[HSE12] Au4Pd2Sr (I4/mmm): D(E) averaged from about 0.2 eV below to about 0.2 eV above EF = 0.218 states/eV per atom
[HSE03] Si3Ge (Fm-3m), constrained to the Ga3Ge lattice (remark: doubtful: the k-mesh, or the interpolation on it, may be too coarse): D(E) averaged from about 0.2 eV below to about 0.2 eV above EF = 0.525 states/eV per atom, average band velocity magnitude at EF = 13.44 10⁵ m/s
[MS-B86bl] TiCuAl4 (P3m1): D(E) averaged from about 0.2 eV below to about 0.2 eV above EF = 0.578 states/eV per atom
[WC] Pd2CoAu (P4/mmm): D(E) averaged from about 0.2 eV below to about 0.2 eV above EF = 0.877 states/eV per atom, average band velocity magnitude at EF = 3.528 10⁵ m/s, spin polarisation near the Fermi level = -65.17 %, maximum local spin moment = 2.042 μ_B
[DFT (r2SCAN)] GaBaSi (Pmmm): D(E) averaged from about 0.2 eV below to about 0.2 eV above EF = 0.408 states/eV per atom, directionally averaged bare plasma frequency = 3.151 eV, product of resistivity and electron mean free path, averaged over directions = 25.74 10⁻¹⁶ Ω m²
[DFT (r2SCAN)] Ni2PtCoFe2 (P4mm), (110)-plane biaxial strain: -1.6%: D(E) averaged from about 0.2 eV below to about 0.2 eV above EF = 0.833 states/eV per atom, spin polarisation near the Fermi level = -65.39 %, maximum local spin moment = 3.061 μ_B, E(ε) − E(0) = 3.169 meV atom⁻¹, average in-plane stress (tensile positive) = -2.352 GPa
[DFT (LDA)] Rh2PtAl (P4/mmm): D(E) averaged from about 0.2 eV below to about 0.2 eV above EF = 0.833 states/eV per atom, average band velocity magnitude at EF = 4.163 10⁵ m/s
[hybrid DFT (HSE06)] Sb3Se2 (R-3m), -3.6% biaxial strain in the (0001) plane, other dimensions held: D(E) averaged from about 0.2 eV below to about 0.2 eV above EF = 0.496 states/eV per atom, E(ε) − E(0) = 25.19 meV atom⁻¹, average in-plane stress (tensile positive) = -4.472 GPa
[DFT (r2SCAN)] Pb2Si3Ge5 (R3m), on the lattice of Sn2Si3Ge5: D(E) averaged from about 0.2 eV below to about 0.2 eV above EF = 0.095 states/eV per atom
[rVV10] WTaSe3S (Pm), (001)-plane biaxial strain: +1.5%: D(E) averaged from about 0.2 eV below to about 0.2 eV above EF = 0.520 states/eV per atom, E(ε) − E(0) = 6.053 meV atom⁻¹, average in-plane stress (tensile positive) = 2.983 GPa
[DFT-PBEsol] Bi2CoO6 (P-31m), uniaxial strain ε = +0.8% along [0001] (remark: doubtful: two programs disagree under PBEsol): D(E) averaged from about 0.2 eV below to about 0.2 eV above EF = 0.523 states/eV per atom, spin polarisation near the Fermi level = -48.45 %, stress along the uniaxial loading direction (positive for tension) = 0.214 GPa
[hybrid DFT (HSE06)] Nb3Rh (Fm-3m): D(E) averaged from about 0.2 eV below to about 0.2 eV above EF = 0.501 states/eV per atom, average band velocity magnitude at EF = 4.030 10⁵ m/s